DFT results

amorphous In-Ga-O with In:Ga = 2:1, O atom (bonded to 3 In and 1 Ga; 2.61 Å from the defect) at interstitial H (charge -1; as a hydroxyl; nearest metals Ga at 2.5 Å, In at 2.5 Å, In at 2.9 Å, In at 2.9 Å and Ga at 2.9 Å) by r2SCAN meta-GGA (remark: not checked against measurements; a learned potential made the glass; metals trap two of the electrons, and in HSE06 such forms are almost never as stable as charge +1; includes a lasting rearrangement of the glass; without the cell's charged background, about 0.2 eV higher per unit of positive charge; with the core hole its sign may differ) -> ΔE$_{B}$(O 1s, initial state) with respect to the pristine-film O average -0.08 eV, initial-state chemical shift of the O 1s XPS binding energy from the same atom's defect-free value -0.23 eV
amorphous 1:1:2 indium-gallium-zinc oxide, O atom (bonded to 1 Ga and 2 Zn; 3.10 Å from the defect) at an O vacancy with one H 3.4 Å away (charge -1; as H on metal; the missing O was bonded to 1 Ga and 3 Zn; the metals nearest to the vacant site are Zn at 1.5 Å, Ga at 1.6 Å, Zn at 2.8 Å, Zn at 3.3 Å and Zn at 3.4 Å) by r2SCAN meta-GGA (remark: not checked against measurements; a learned potential made the glass; metals trap two of the electrons, and in HSE06 such forms are almost never as stable as charge +1; without the cell's charged background, about 0.2 eV higher per unit of positive charge; with the core hole its sign may differ) -> ΔE$_{B}$(O 1s, initial state) with respect to the pristine-film O average 0.24 eV, initial-state chemical shift of the O 1s XPS binding energy from the same atom's defect-free value 0.31 eV
a-InGaZnO$_{4}$ obtained at a quenching rate of 270 K ps⁻¹, O atom (bonded to 2 In and 1 Zn; to 2 In and 2 Zn without the defect; 2.32 Å from the defect) at an O vacancy with one H 4.0 Å away (charge -1; as H on metal; the missing O was bonded to 2 In and 1 Ga; the metals nearest to the vacant site are Zn at 1.7 Å, In at 2.0 Å, In at 2.5 Å, Zn at 3.0 Å and Ga at 3.5 Å) by r2SCAN meta-GGA (remark: not checked against measurements; a learned potential made the glass; it may ionize in a larger cell; metals trap two of the electrons, and in HSE06 such forms are almost never as stable as charge +1; without the cell's charged background, about 0.2 eV higher per unit of positive charge; with the core hole its sign may differ) -> ΔE$_{B}$(O 1s, initial state) with respect to the pristine-film O average -0.32 eV, initial-state chemical shift of the O 1s XPS binding energy from the same atom's defect-free value 0.25 eV
amorphous Ga-Zn oxide (Ga:Zn = 5:1), O atom (bonded to 3 Ga; 2.77 Å from the defect) at interstitial H (charge -1; as H on metal; nearest metals Ga at 1.6 Å, Ga at 1.7 Å, Ga at 2.8 Å, Ga at 3.0 Å and Ga at 3.1 Å) by r2SCAN meta-GGA (remark: not checked against measurements; a learned potential made the glass; usually not the lowest form at this charge; without the cell's charged background, about 0.2 eV higher per unit of positive charge; with the core hole its sign may differ) -> ΔE$_{B}$(O 1s, initial state) with respect to the pristine-film O average -0.39 eV, initial-state chemical shift of the O 1s XPS binding energy from the same atom's defect-free value -0.05 eV
amorphous In-Zn-O with In:Zn = 1:3, O atom (bonded to 3 In and 1 Zn; 3.96 Å from the defect) at interstitial H (charge +1; as a hydroxyl; nearest metals Zn at 2.3 Å, Zn at 2.4 Å, In at 2.7 Å, Zn at 2.9 Å and Zn at 3.2 Å) by r2SCAN meta-GGA (remark: not checked against measurements; a learned potential made the glass; includes a lasting rearrangement of the glass; without the cell's charged background, about 0.2 eV higher per unit of positive charge; with the core hole its sign may differ) -> ΔE$_{B}$(O 1s, initial state) with respect to the pristine-film O average -0.15 eV, initial-state chemical shift of the O 1s XPS binding energy from the same atom's defect-free value -0.17 eV
amorphous Ga-Zn oxide (Ga:Zn = 2:1), O atom (neighbours Ga at 1.84 Å (which has 4 O), Ga at 1.84 Å (5 O), Zn at 2.05 Å (4 O)), defect-free, quenched sample 5 by r2SCAN meta-GGA (remark: not checked against measurements; a learned potential made the glass) -> ΔE$_{B}$(O 1s, initial state) with respect to the pristine-film O average 0.05 eV
amorphous Ga-Zn oxide (Ga:Zn = 1:5), O atom (bonded to 1 Ga and 3 Zn; 3.78 Å from the defect) at an O vacancy holding one H (charge -1; as H on metal; the missing O was bonded to 1 Ga and 3 Zn; nearest metals Zn at 1.6 Å, Zn at 2.2 Å, Zn at 2.2 Å, Ga at 2.3 Å and Zn at 3.3 Å) by r2SCAN meta-GGA (remark: not checked against measurements; a learned potential made the glass; it may ionize in a larger cell; metals trap two of the electrons, and in HSE06 such forms are almost never as stable as charge +1; without the cell's charged background, about 0.2 eV higher per unit of positive charge; with the core hole its sign may differ) -> ΔE$_{B}$(O 1s, initial state) with respect to the pristine-film O average -0.06 eV, initial-state chemical shift of the O 1s XPS binding energy from the same atom's defect-free value 0.02 eV
amorphous In-Ga-O with In:Ga = 1:5, O atom (bonded to 3 Ga; 2.61 Å from the defect) at an O vacancy with one H 2.8 Å away (charge -1; as H on metal; the missing O was bonded to 3 Ga; the metals nearest to the vacant site are Ga at 1.5 Å, Ga at 1.7 Å, Ga at 2.2 Å, Ga at 3.2 Å and Ga at 3.3 Å) by r2SCAN meta-GGA (remark: not checked against measurements; a learned potential made the glass; metals trap two of the electrons, and in HSE06 such forms are almost never as stable as charge +1; without the cell's charged background, about 0.2 eV higher per unit of positive charge; with the core hole its sign may differ) -> ΔE$_{B}$(O 1s, initial state) with respect to the pristine-film O average 0.44 eV, initial-state chemical shift of the O 1s XPS binding energy from the same atom's defect-free value 0.63 eV